Simulation summary

| compound | space group | system | theory | remark | result |
|---|---|---|---|---|---|
| clean β-Si$_{3}$N$_{4}$(0001) slab | - | Cl atom (bonded to Cl, and to Si of the surface) of intact adsorbed Cl2, coverage 0.67 per nm² | r2SCAN on r2SCAN+rVV10 geometries | the surface is metastable, as it has a lower form; at best metastable, as a reacted form is lower; less sure, as electrons probably drifted into a level that the hole pulls down | Bader atomic charge q(Cl) in the core-hole final state, hole charge counted 0.24 e; number of electrons gained by the adsorbate on core-hole formation from Bader analysis, which overestimates the charge transfer 0.52 |
| the reaction RhH(PF3)4(g) + 1/4 O2(g) → Rh(s) + 4 PF3(g) + 1/2 H2O(g) | - | - | ωB97M-V with measured sublimation enthalpies | this method missed its lab check | reaction enthalpy at 298 K 0.24 eV |
| β-Ga2O3 (C2/m) with Ta on 8.33% of the Ga sites (3.2×10²¹ cm⁻³) | - | periodic array of neutral dopants, site beside 6 O, at the undoped r2SCAN lattice, site symmetry m, no spin-orbit coupling | LAK on r2SCAN geometries | not checked against measurements; one dopant per cell can't show mixed charge states; dopant states pin the Fermi level, so the carrier count is an estimate | no. of mobile electrons per dopant atom 0.62 |
| decomposition of CH$_{2}$CH* into C$_{2}$H$_{2}$* and H* over Si/Ti-terminated TiSi$_{2}$(131) in the C54 phase (lattice constants ordered a < b < c) | - | - | harmonic transition-state theory on r2SCAN+rVV10//rev-vdW-DF2 | the same calculation in rev-vdW-DF2 missed its lab check on barriers | base-10 logarithm of the forward reaction rate constant in s⁻¹ at 200 °C 6.6; base-10 logarithm of the forward reaction rate constant in s⁻¹ at 300 °C 7.7; base-10 logarithm of the forward reaction rate constant in s⁻¹ at 400 °C 8.5; log10 of the reverse rate coefficient in s⁻¹ per surface site at 300 °C, for unit coverages of the reacting species 8.5 |
| non-crystalline GeSe$_{2}$ | - | reaction Ge-Se + NH3 → Ge-NH2 + H-Se of one molecule with one Ge-Se bond, at one 2.4 Å bond picked for a low transition state, with the attacked Ge bonded to 4 Se, and the leaving Se to 2 Ge at an angle of 79° to the bond | rev-vdW-DF2 on r2SCAN+rVV10 geometries | not checked against measurements; a learned potential made the glass | pre-reaction complex (PRC) formation energy from the free gas molecule and the empty glass host -0.52 eV |
| reaction H2* → 2 H* on Al-terminated Al3Ti(110) precovered with 3.6 N(CH3)2 per nm² | - | 1.4 nm² cell | harmonic transition-state theory on rev-vdW-DF2 | this method missed its lab check on clean surfaces' barriers; DFT didn't follow the whole path | base-10 logarithm of the forward reaction rate constant in s⁻¹ at 200 °C 5.3; base-10 logarithm of the forward reaction rate constant in s⁻¹ at 300 °C 6.3; base-10 logarithm of the forward reaction rate constant in s⁻¹ at 400 °C 6.9; log10 of the reverse rate coefficient in s⁻¹ per surface site at 300 °C, for unit coverages of the reacting species 2.5; base-10 logarithm of the reaction probability per incident gas molecule at 300 °C, if not blocked by the layer -5.6 |
| Ti on Ga's site with added H near the interface of amorphous Al2O3 on β-Ga2O3(-201) | - | 2.3 Å into the β-Ga2O3 from interface 1 | DFT-HSE06 | one site in one model; its depth differs with its charge | net magnetic moment (spin only) in charge state -1 1 μB; max. Hirshfeld spin per atom (Ti, q = -1) 0.87 μB |
| Si$_{2}$Cl$_{6}$ on PF$_{3}$-covered, Si-terminated CoSi$_{2}$(111) (PF$_{3}$ coverage 1.8 nm⁻²) | - | 1.12 nm² cell | r2SCAN+rVV10//rev-vdW-DF2 | the same calculation in rev-vdW-DF2 missed its lab check on clean surfaces | adsorption energy E$_{ads}$ (negative = bound) -0.63 eV; ΔE$_{ads}$ relative to the clean surface (positive = weaker adsorption) -0.12 eV |
| Ge(111) slab with a single H atom adsorbed on every top-layer atom | - | band of the bend of GeH bonded to three Ge (8 modes per cell) at the reacting site after the step Ge-H* + SiMe3(NMe2) → Ge-SiMe3* + HNMe2, 1.2 nm² cell | r2SCAN+rVV10 | the product may have lower forms | intensity-weighted mean harmonic frequency 596 cm-1; harmonic frequency ω of the deuterated analog (D for H) 425 cm-1 |
| monoclinic hafnia | P2$_{1}$/c | pair made of lanthanum on the hafnium site and carbon on the oxygen site, on the O site with 4 Hf neighbours at a mean 2.20 Å, net spin 1 μB at charge 0 and 0 μB at charge -1 | HISS | the host also self-traps holes; such values missed their lab check | vertical transition energy for radiative hole capture, initial charge state -1 2.65 eV; vertical photoionization energy for hole emission from charge state 0 5.06 eV |
| hydroxylated β-Ga2O3(010), with 5.8 terminal OH and 5.8 bridging OH per nm² | - | Mg atom (in C5H5Mg; bonded to 5 C, and to 3 O of the surface) of the adsorbed product of the step O-H* + MgCp2 → O-Mg(C5H5)* + CpH, coverage 0.73 per nm² | r2SCAN ΔSCF on r2SCAN+rVV10 geometries | not checked against measurements; the product may have lower forms | Mg 2p3/2 binding-energy shift from the gas-phase MgCp2 reference (Mg bonded to 10 C) -1.38 eV; initial-state part of the Mg 2p3/2 shift (relative to Mg bonded to 10 C in gaseous MgCp2) -0.71 eV; final-state (screening) part of the Mg 2p3/2 shift (relative to Mg bonded to 10 C in gaseous MgCp2) -0.67 eV |
| layered hexagonal (held flat) Zn0.67Mg0.33O with In on 8.33% of the cation sites and compensating vacancies on 4.17% of the cation sites | - | stress-free, one quasi-random Zn26Mg16In4O48 cell | r2SCAN+rVV10 | - | mean net Bader charge of Zn 1.30 e; mean net Bader charge of Mg 1.74 e; mean net Bader charge of In 1.88 e; mean net Bader charge of O -1.44 e |
| reaction MoH2Cp2* → MoH2(Cp)* + (Cp)* on Mo(110) | - | - | harmonic transition-state theory on r2SCAN+rVV10//rev-vdW-DF2 | the same calculation in rev-vdW-DF2 missed its lab check on barriers; an adsorbate's ring lies on the surface, and has nearly left its metal; it probably has a faster way to split | base-10 logarithm of the forward reaction rate constant in s⁻¹ at 200 °C 10.0; base-10 logarithm of the forward reaction rate constant in s⁻¹ at 300 °C 10.6; base-10 logarithm of the forward reaction rate constant in s⁻¹ at 400 °C 11.0 |
| gaseous ZnEt(NHMe) | - | name: ethyl(methylamido)zinc | binary-encounter-Bethe (BEB) theory on G0W0 levels//ωB97X-D3(BJ) | not checked against measurements | electron-impact TICS at 70 eV 14.8 Å²; electron-impact TICS at 100 eV 14.7 Å²; electron-impact TICS at 200 eV 12.2 Å²; electron-impact TICS at 500 eV 7.58 Å²; electron-impact TICS at 1000 eV 4.75 Å² |
| InGaZnO4 (R3m) with Tl on 6.25% of the Zn sites (7.7×10²⁰ cm⁻³) | - | crystal with Ga and Zn in separate layers, periodic array of neutral dopants, at the undoped r2SCAN lattice, no spin-orbit coupling | DFT-r2SCAN | the same calculation in HSE06 missed its lab check | calculated band gap change of the undoped host at the same electron concentration in a jellium background -0.001 eV; increase in the absorption threshold energy on adding the same number of electrons to the undoped host in jellium 1.007 eV; electron optical effective mass (undoped host, same electron concentration, jellium background) 0.390 mₑ; unscreened plasma energy ħω_p of the undoped host at the same electron density in jellium 1.65 eV |
| amorphous indium gallium zinc oxide with an atomic ratio of In:Ga:Zn = 1:4:1 | - | Ga atom (bonded to 5 O; 2.88 Å from the defect) at interstitial H (charge -1; as a hydroxyl; nearest metals Ga at 2.5 Å, Ga at 2.5 Å, Ga at 2.7 Å, Ga at 2.9 Å and Zn at 2.9 Å) | DFT-r2SCAN | not checked against measurements; a learned potential made the glass; metals trap two of the electrons, and in HSE06 such forms are almost never as stable as charge +1; includes a lasting rearrangement of the glass; without the cell's charged background, about 0.2 eV higher per unit of positive charge; with the core hole its sign may differ | ΔE$_{B}$(Ga 1s, initial state) with respect to the pristine-film Ga average -0.06 eV; initial-state contribution to the Ga 1s binding energy shift, referenced to the same atom with no defect present -0.09 eV |
| uncoated TiN(100) substrate | - | ordered monolayer of the alcohol C8H18O (R-OH → RO* + ½ H2, R = octyl), 3.2 molecules per nm², 2 per cell | optB88-vdW on rev-vdW-DF2 geometries | not checked against measurements | per-molecule reaction energy ΔE$_{r}$ (from the uncoated surface and gaseous reactant, ΔE$_{r}$ < 0 favorable) -2.19 eV |
| (0001) face of GaN with three quarters of its outermost gallium atoms bound to OH and the remainder to H$_{2}$O | - | Si atom (in C3H9Si; bonded to 3 C, and to O of the surface) of reacted SiMe3Cl (split into C3H10OSi (with OH from the slab, with no bond to the surface) and Cl (on Ga)), coverage 0.95 per nm² | r2SCAN+rVV10 | the slab has an unscreened polarization field; the surface is metastable, as it has a lower form; other products may be lower | Si–C bond length 1.86 angstrom; d(Si–O_surf) 1.67 angstrom; height h above the top non-H atom of the adsorbate-free slab 3.1 angstrom |
| H-covered Ag(111) at a coverage of 27.8 H atoms/nm², starting from the clean surface | - | 0.86 nm² cell | r2SCAN+rVV10 | a rebuilt layer, which a real surface needn't reach | total number of ruptured back bonds in the cell 36 |
| amorphous indium gallium zinc oxide with an atomic ratio of In:Ga:Zn = 2:1:2 | - | 11 O atoms (those within 4 Å of the defect) at an O vacancy (charge +2; the missing O was bonded to 2 In and 1 Zn; nearest metals In at 2.3 Å, Zn at 2.6 Å, Zn at 2.8 Å, In at 2.9 Å and Zn at 3.2 Å) | DFT-r2SCAN | not checked against measurements; a learned potential made the glass; without the cell's charged background, about 0.2 eV higher per unit of positive charge | mean O 1s binding energy shift in the initial-state approximation, relative to the same atoms without the defect 0.18 eV |
| ordered Hf$_{0.5}$Zr$_{0.5}$O$_{2}$ | Pc | pair made of a missing oxygen atom and yttrium on the zirconium site, polar orthorhombic phase, Hf and Zr in alternate (001) planes, charge +2, spin 1/2, on the O site with 1 Hf and 2 Zr at a mean 2.11 Å, about C1 symmetry, nucleus: Zr with 7 O at 2.02 to 2.27 Å, 3.07 Å from the atom with the most spin | r2SCAN on HSE06 geometries | the isotropic part is numerically unsure by about 3 MHz; the isotropic part lacks core polarization; in a test radical the isotropic part was over 25% off the all-electron value | a$_{iso}$(⁹¹Zr) 3.19 MHz |
| 4H-SiC | P63mc | vanadium (V, which isn't a vacancy) on Si's site next to a vacancy of C, on the hexagonal site of C and the hexagonal site of Si, net spin 1 μB at charge +2 and 2 μB at charge +1, in a metastable form at charge +2 | DFT-HSE06 | such energies were too low in their lab check | vertical photoluminescence energy for electron capture at charge +2 2.63 eV; vertical photoionization energy for hole emission from charge state +2 0.51 eV |
| C-doped AlAs (F-43m, 6.25% of As sites substituted, 1.4×10²¹ cm⁻³) | - | periodic array of neutral dopants, at the undoped r2SCAN lattice | DFT-r2SCAN | not checked against measurements | average relative lattice constant change expected on relaxing the supercell -1.280 %; relative change in lattice parameter per unit dopant concentration -9.37 Å³; calculated band gap change due to dopant-induced lattice strain alone -0.058 eV |
| an extra Fe atom in organosilicate glass (SiCOH) with CH2 as a quarter of its bridges | - | charge +2, Fermi level at mid-gap, mean over cells' lowest sites | r2SCAN+rVV10 on r2SCAN geometries | not checked against measurements; the glass is a bond-switching model | solution energy referenced to bulk Fe 4.59 eV; dissolution energy with respect to a free Fe atom -0.29 eV |